Within DFT-r2SCAN, a Ga atom (bonded to 5 O at 1.87 to 2.22 Å) in a-In-Ga-O (cation ratio In:Ga = 1:2) (quenched structure 3, no defects) (remark: such values missed their lab check; a learned potential made the glass) is found to have a C_Q(⁷¹Ga) of -18.0 MHz and a η_Q of 0.42.